Calculated properties

Calculations on the recoil ejection of WO from the surface of pristine (001) facet of m-WO3 (T = 0 K, supercell area 1.08 nm², outward normal recoil of the whole WO species, with its W atom 1.65 Å deeper than the topmost atom and 5 W–O bonds to the surface) with r²SCAN yield a mean length of its W-O bonds to the surface before the kick of 2.02 Å, a W-O interatomic distance within the group, before the kick of 1.69 Å, a net charge of the group from Bader analysis before the impulse of 2.07 e, an initial Bader charge of the W recoil atom of 2.75 e and a mean Bader charge on the bonded O neighbors before the kick of -0.96 e.